First-principles data

## V_O with added N near the a-HfO₂/a-SiO₂ interface (model 2), 0.3 Å from interface 1 on the amorphous HfO₂ side
r2SCAN results
remark: one site in one model; not checked against measurements
binding energy with respect to atomic N (positive = exothermic binding), q = +1 → +1: 5.04 eV
binding energy with respect to atomic N (positive = exothermic binding), q = 0 → 0: 5.62 eV
N binding energy with EF at the conduction band edge of a-HfO₂ (free-atom reference, positive = bound): 8.29 eV

## an O vacancy with added N near the interface of amorphous La2O3 on amorphous SiO2, 1.8 Å into the amorphous La2O3 from interface 1
HISS results
remark: one site in one model; the defect moves or rebonds away from this site; a lower structure may be missing; includes a wider rearrangement of the stack; not checked against measurements
binding energy with respect to atomic N (positive = exothermic binding), q = +2 → +2: 2.33 eV

## N-decorated O vacancy near the Al₂O₃ interface on the As-terminated GaAs(001) surface, in amorphous Al₂O₃, 1.8 Å from interface 1, where the upper (001) face of GaAs, terminated by As, meets Al₂O₃
HISS results
remark: one site in one model; not checked against measurements
binding energy with respect to atomic N (positive = exothermic binding), q = -1 → -1: 9.58 eV
energy gain upon attaching an isolated nitrogen atom with the electron chemical potential at the VBM of GaAs: 7.90 eV
binding energy relative to an isolated N atom with the Fermi level at midgap of GaAs (positive = bound): 8.71 eV
N binding energy relative to the gas-phase atom (positive when bound, electron chemical potential at the GaAs CBM): 9.52 eV